Computed values

According to HSEsol+SOC, CaTi₂Ir₂ (100) (I4/mmm) (4.2 Å slab) has a theoretical band gap of 0.00 eV.